Computed values

The band of the Si-O stretch of OH bonded to Hf and Si (one mode per cell) at the reacting site before the step O-Hf(OMe)3* → O-HfH(OMe)2* + H2C=O (earlier: Hf(OMe)4 monomer binds at O-H and loses OMe as MeOH) on α-cristobalite SiO2(101) slab bearing 4.9 single silanols (≡Si-OH) per square nanometer of surface (in-plane cell area of 1.6 nm²) was studied in r²SCAN+rVV10, where its mean bond distance of the stretching bonds equals 1.665 Å and its longitudinal interatomic force constant (Cartesian IFC) of the bond equals 20.3 eV/Å².